Task: estimate the SevenNet-l3i5 (machine-learned potential) result for Mg2Co2Ge (space group P4/mbm) (remark: without LO-TO splitting).
Answer: highest optical phonon frequency at Γ 275 cm-1

Q: What does optB88-vdW give for half-Heusler YNiBi (space group F-43m) (-2% biaxial strain in the (001) plane) (remark: without LO-TO splitting)?
A: The highest optical phonon frequency at Γ is 188 cm-1.

Task: estimate the PBEsol+U result for Mg6TiSe8 (space group Fm-3m) (remark: without LO-TO splitting).
Answer: highest optical phonon frequency at Γ 326 cm-1

Q: What does SevenNet-0 (machine-learned potential) give for InAu6Sb (space group I4/mmm, #139) (remark: without LO-TO splitting)?
A: The highest optical phonon frequency at Γ is 143 cm-1.

Q: What does WC give for Ca4BiS2Cl (space group I4/mmm) (remark: without LO-TO splitting)?
A: The highest optical phonon frequency at Γ is 256 cm-1.

Task: estimate the MACE-MPA-0 (machine-learned potential) result for Ga2AuRuLa (space group P4/nmm, #129) (remark: doubtful: it relaxed to a cell whose proportions differ from the given one's by over 8%; without LO-TO splitting).
Answer: highest optical phonon frequency at Γ 250 cm-1

Q: What does r2SCAN+D3(BJ) give for C10H2F4O2S (space group P-1, #2) (at 4 GPa) (remark: without LO-TO splitting)?
A: The highest optical phonon frequency at Γ is 3339 cm-1.

Q: What does DFT-PBEsol give for TiNi2Ga (space group P4/mmm) (remark: without LO-TO splitting)?
A: The highest optical phonon frequency at Γ is 304 cm-1.

Task: estimate the SevenNet-0+D3(BJ) (machine-learned potential) result for C18H10Te4 (space group P-1, #2) (remark: without LO-TO splitting).
Answer: highest optical phonon frequency at Γ 3133 cm-1

Task: estimate the SevenNet-0 (machine-learned potential) result for NbBiSr2O6 (space group C2/m, #12) (remark: without LO-TO splitting).
Answer: highest optical phonon frequency at Γ 707 cm-1

Task: estimate the EAM (force field) result for Al5PtCoTa (space group Pmm2, #25) (remark: doubtful: it relaxed to a cell whose proportions differ from the given one's by over 8%; without LO-TO splitting).
Answer: highest optical phonon frequency at Γ 304 cm-1

Q: What does PET-OMat-S (machine-learned potential) give for SnFe2 (space group P-3m1, #164) (remark: without LO-TO splitting)?
A: The highest optical phonon frequency at Γ is 223 cm-1.